Simulation summary

Q: What does r²SCAN give for tetragonal AuLa2Pt3Sn4 in P-4m2?
A: The colour parameter L* is 76, the CIE 1976 a* coordinate is -3, the colour coordinate b* is 11 and the C* value in CIELAB color space is 11.

Task: estimate the r²SCAN result for tetragonal Sn2SrZn2 in I4/mmm.
Answer: colour parameter L* 79, CIE 1976 a* coordinate 4, colour coordinate b* -1 and C* value in CIELAB color space 4

Task: estimate the r²SCAN result for SrZn13 in Fm-3c.
Answer: colour parameter L* 87, CIE 1976 a* coordinate 1, colour coordinate b* -1 and C* value in CIELAB color space 2

Task: estimate the r²SCAN result for ZrTi2Ni4P4 in Pm.
Answer: colour parameter L* 76, CIE 1976 a* coordinate 0.00, colour coordinate b* 2 and C* value in CIELAB color space 2